An In atom (with a share of the trapped electrons; neighbours O at 2.10, 2.10, 2.14, 2.29 and 2.32 Å; nearest metal Ga at 2.99 Å; 2.0 Å from the defect) at an O vacancy (charge 0; the missing O was bonded to 3 In and 1 Zn; nearest metals In at 1.4 Å, In at 2.0 Å, In at 2.7 Å, Zn at 2.7 Å and Ga at 3.1 Å) in non-crystalline InGaZnO₄ formed by cooling at 3 kelvin per picosecond was studied in LAK ΔSCF on r2SCAN geometries (remark: not checked against measurements; a learned potential made the glass; it may ionize in a larger cell), where its In 3d XPS binding energy shift vs. the mean over In atoms in the defect-free film equals -0.79 eV.